First-principles data

formula & case & theory & remark & ¹¹⁵In quadrupole coupling C_Q (eQV_zz/h) [MHz] & asymmetry parameter η of the electric field gradient tensor \\
\hline
InGaZnO4 in a low-density amorphous state at 5.24 g/cm³ & In atom (bonded to 5 O; 3.39 Å from the defect) at interstitial H (charge -1; as H on metal; nearest metals In at 1.8 Å, In at 2.9 Å, Zn at 3.3 Å, In at 3.4 Å and Zn at 3.5 Å) & DFT-r2SCAN & such values missed their lab check, which had only other elements; a learned potential made the glass; usually not the lowest form at this charge & -168 & 0.70 \\